compound & space group & case & theory & substitution energy [eV] \\
\hline
Pt5HgP & P4/mmm, No. 123 & iron on the platinum site (Fe_Pt) (12-fold site), 1/20 substitution & DFT (PBEsol) & 0.5 \\